First-principles data

crystal	system	theory	result
gaseous WO2H2	name: dihydridodioxotungsten	ωB97M-V//ωB97X-D3(BJ)	contribution of tungsten 5d atomic orbitals to the molecular orbital holding the excess electron in the relaxed anion 76 %; contribution of oxygen 2p atomic orbitals to the molecular orbital holding the excess electron in the relaxed anion 12 %; contribution of hydrogen 1s atomic orbitals to the molecular orbital holding the excess electron in the relaxed anion 4 %; share of the attached electron's orbital in the relaxed anion not accounted for by the isolated atoms' occupied shells 4 %; rms radius of the added electron's orbital at the anion equilibrium geometry 1.5 Å
gaseous WS2	name: tungsten disulfide	ωB97M-V//ωB97X-D3(BJ)	contribution of tungsten 5d atomic orbitals to the molecular orbital holding the excess electron in the relaxed anion 59 %; contribution of sulfur 3p atomic orbitals to the molecular orbital holding the excess electron in the relaxed anion 24 %; contribution of tungsten 6s atomic orbitals to the molecular orbital holding the excess electron in the relaxed anion 11 %; share of the attached electron's orbital in the relaxed anion not accounted for by the isolated atoms' occupied shells 7 %; rms radius of the added electron's orbital at the anion equilibrium geometry 1.7 Å
gaseous WCl5(NHMe2)	name: pentachloro(dimethylamine)tungsten	ωB97M-V//ωB97X-D3(BJ)	contribution of tungsten 5d atomic orbitals to the molecular orbital holding the excess electron in the relaxed anion 68 %; contribution of chlorine 3p atomic orbitals to the molecular orbital holding the excess electron in the relaxed anion 28 %; rms radius of the added electron's orbital at the anion equilibrium geometry 1.7 Å
gaseous WCl2Br	name: bromodichlorotungsten	ωB97M-V//ωB97X-D3(BJ)	contribution of tungsten 5d atomic orbitals to the molecular orbital holding the excess electron in the relaxed anion 64 %; contribution of chlorine 3p atomic orbitals to the molecular orbital holding the excess electron in the relaxed anion 14 %; contribution of bromine 4p atomic orbitals to the molecular orbital holding the excess electron in the relaxed anion 11 %; contribution of tungsten 6s atomic orbitals to the molecular orbital holding the excess electron in the relaxed anion 6 %; share of the attached electron's orbital in the relaxed anion not accounted for by the isolated atoms' occupied shells 4 %; rms radius of the added electron's orbital at the anion equilibrium geometry 1.8 Å